Simulation summary

tetragonal O₃W [P4/ncc] | DFT-LDA (remark: doubtful: the cell's symmetry or starting geometry may have kept it from a lower structure) | mean electron mass 0.23 electron masses [measured: O3W (P21/c): electron mass = 0.9 m_e (298 K, approximate value)]
ReSe₂Te₄W₂ [P3m1] | r²SCAN+rVV10 | energy of formation -0.1 eV per atom
SrAu3Ni2 [P6/mmm] | MS1 | net moment 0.1 μB per atom
CoNi₂PtSi₄ [Pm], +1% axial strain in the [100] direction | r2SCAN meta-GGA | lattice constant a 5.260 Å | lattice constant b 3.337 Å | lattice constant c 5.758 Å | density 7.949 g/cm³ | mean distance to the nearest neighbour 2.292 Å | shortest distance from Co to its first shell of neighbours 2.295 Å
CuNi₂ [P3̄m1] | r²SCAN-L | density of states within about 0.2 eV of the Fermi level 1.212 states/eV per atom | mean Fermi velocity 2.764 10⁵ m/s | spin polarisation near the Fermi level -69.82 % | largest spin moment on one atom 0.536 μB
CrN₃VZr [P3m1] | DFT-LDA | density of states within about 0.2 eV of the Fermi level 0.552 states/eV per atom | spin polarisation near the Fermi level 2.76 % | shear modulus (Hill average) 162.2 GPa | Young's modulus (Hill average) 412.3 GPa | elastic constant C11 519.0 GPa | elastic constant C12 186.1 GPa
BBrClI [P2₁/m] | rev-vdW-DF2 | mean electron mass 1.91 electron masses
Ge₃Hf₃O₁₈Y₄ [Cm] | HSE06 hybrid DFT | calculated band gap 5.4 eV
InO₃Sn [P3̄1m], -2.4% equibiaxial strain in (0001) | mTASK | calculated band gap 2.3 eV
β-MoSi2 [P6222] | r2SCAN meta-GGA | calculated smallest direct gap 0.689 eV
C₆H₁₆Cu₂N₂O₁₂ [P1̄] | HSE06+D3(BJ) | calculated band gap 0.7 eV
AgIr₄Ni₃ [P4̄m2] | r2SCAN meta-GGA | density of states within about 0.2 eV of the Fermi level 1.091 states/eV per atom